First-principles data

Crystal & Symmetry & Case & Theory & Remark & Result \\
\hline
reaction SiH(GeH$_3$)(OH)-H + F⁻ (Si-H cleavage, aqueous, SiGe cluster model) & - & plus 3 explicit H2O, etchant conc. 1 M, proceeding associatively & ωB97M-V/SMD//B3LYP-D4 & this method missed its lab check & Gibbs energy of the reactant complex relative to the separated reactants (25 °C) 13.2 kJ/mol; Gibbs energy of the first intermediate relative to the separated reactants (adduct, 25 °C) 28.7 kJ/mol; Gibbs energy of the second intermediate relative to the separated reactants (with the bond broken and a new group on the center, 25 °C) 78.3 kJ/mol; Gibbs energy of the third transition state relative to the separated reactants (2 H transfers, 25 °C) 81.5 kJ/mol; Gibbs energy of the product complex relative to the separated reactants (25 °C) -46.3 kJ/mol \\
gaseous FeBr(CO) & - & name: bromo(carbonyl)iron & G0W0@ωB97X-D3(BJ)//ωB97X-D3(BJ) & not checked against measurements & binding energy of occupied level 7 (counted from the highest, with levels of like energy grouped) 11.4 eV; binding energy of occupied level 8 (counted from the highest, with levels of like energy grouped) 12.3 eV; binding energy of occupied level 9 (counted from the highest, with levels of like energy grouped) 16.4 eV; binding energy of occupied level 10 (counted from the highest, with levels of like energy grouped) 16.5 eV; binding energy of occupied level 11 (counted from the highest, with levels of like energy grouped) 16.7 eV; binding energy of occupied level 12 (counted from the highest, with levels of like energy grouped) 19.8 eV \\
bare α-Fe2O3(01-12) & - & reaction Fe(HCOO)* + HCOOH(g) → Fe(HCOO)2* + H* (on O) at a top Fe atom (originally bonded to 5 O), 1.35 nm² cell & r2SCAN+rVV10 & not checked against measurements; a state may be metastable & reaction energy of the ligand's uptake -1.61 eV \\
TiSi$_2$ & Cmcm & phosphorus interstitial migration, at the energy minimum P displaces one Si atom and sits on its lattice site & PBEsol on rescaled r2SCAN geometries & not checked against measurements; the lowest interstitial has a host atom off its site, which may take a high barrier to reach; in the undisturbed crystal it would dissolve less, bind to vacancies more strongly and perhaps move faster; a lower path may have been missed; reaching this path from the most stable site may cost more & migration barrier for diffusion along [001] (without zero-point energy) 0.77 eV; migration barrier for diffusion along [001] (with zero-point energy from r2SCAN) 0.77 eV \\
Si$_3$H$_8$* → SiH$_3$SiH$_2$SiH$_2$* + H* over Si-terminated tetragonal MoSi$_2$(112) in the presence of 4.0 N(CH$_3$)$_2$ per nm² & - & cell cross-section 1.24 nm^2 & optB88-vdW//rev-vdW-DF2 & the same calculation in rev-vdW-DF2 missed its lab check on clean surfaces' barriers & activation barrier from the adsorbed reactant 0.93 eV; reverse activation barrier from the separately adsorbed products 1.37 eV; energy of the transition state relative to the gas-phase reactant 0.32 eV \\
(0001)-oriented β-Si$_3$N$_4$ with 6.0 NH$_2$ and 6.0 NH surface species per nm² & - & band of the scissor of NH2 bonded to Si (2 modes per cell) at the reacting site before the step N-H* + SiH3(NiPr2) → N-SiH3* + HNiPr2, supercell cross-section 1.5 nm² & DFT (PBEsol) & not checked against measurements; rough, from few k-points & infrared intensity (per cell, summed over both in-plane directions) 21 km/mol \\
amorphous oxide of Ga and Zn in the atomic ratio 2:1 & - & 10 O atoms (those within 4 Å of the defect) at an O vacancy (charge 0; the missing O was bonded to 2 Ga and 1 Zn; nearest metals Ga at 1.5 Å, Ga at 1.6 Å, Zn at 1.6 Å, Zn at 3.7 Å and Ga at 3.8 Å) & r2SCAN meta-GGA & not checked against measurements; a learned potential made the glass & mean initial-state O 1s binding-energy shift (relative to the same atoms without the defect) 0.02 eV \\
lanthanum- and gadolinium-doped Pca2_1 Hf$_{0.5}$Zr$_{0.5}$O$_2$ with the two dopants on 3.12% and 3.12% of the cation sites respectively and 1.56% of the O sites vacant for charge compensation & - & stress-free, single Hf$_{15}$Zr$_{15}$LaGdO$_{63}$ special quasirandom structure, lowest-barrier path found without constraints for polarization reversal in 32 formula units & HSE06 on r2SCAN+rVV10 geometries & 4f levels left out & calculated band gap (at the transition state) 5.51 eV \\
V_N–H pair near the HfO$_2$/GaN(0001) heterointerface & - & at a depth of 1.5 Å in GaN, measured from interface 1 between its Ga face (0001) and HfO$_2$ & HSE06 hybrid DFT & one site in one model; its depth differs with its charge & net spin moment (charge state -1) 1 μB; length of the H atom's shortest bond, to Ga (charge state -1) 1.824 Å; intrinsic atomic orbital (IAO) charge of the H atom (charge state -1) -0.21 e; largest Hirshfeld spin of one atom, on Ga (charge state -1) 0.14 μB \\
monoclinic ZrO2 & P21/c & Mg on Zr's site next to a vacancy of O, charge -2, on the O site with 4 Zr at 2.15 to 2.27 Å & r2SCAN meta-GGA & such values missed their lab check & initial-state O 1s binding-energy shift from the perfect crystal (one atom 2.1 Å from the defect's centre) -0.69 eV; initial-state O 1s binding-energy shift from the perfect crystal (one atom 2.2 Å from the defect's centre) -0.74 eV; initial-state O 1s binding-energy shift from the perfect crystal (one atom 2.3 Å from the defect's centre) -0.81 eV; initial-state O 1s binding-energy shift from the perfect crystal (one atom 2.4 Å from the defect's centre) -0.74 eV; initial-state O 1s binding-energy shift from the perfect crystal (one atom 3.0 Å from the defect's centre) -0.28 eV; initial-state O 1s binding-energy shift from the perfect crystal (one atom 3.1 Å from the defect's centre, the lower in value of 2 sorts there) -0.76 eV \\
V$_2$N & P$\bar{3}$1m & dissolved Si, chemical potentials bounded by the elemental phases or spontaneous vacancy formation, competing compounds not considered & optB86b-vdW on r2SCAN geometries & the same calculation in r2SCAN missed its lab check & equilibrium activation energy of diffusion by V vacancies, from its most stable site (V-rich) 5.05 eV; equilibrium activation energy of diffusion by V vacancies, from its most stable site (N-rich) 3.25 eV \\
Ga_Ru defect 0.3 Å below the Ru(10$\bar{1}$1) surface & - & - & rev-vdW-DF2 & this method missed its lab check on pure metals & substitution energy (Ga taken from gaseous GaH3 minus 3/2 H2, Ru returned to solid Ru) -2.88 eV; segregation energy (from the like site 4.4 Å deep, negative if this site is favored) -1.38 eV \\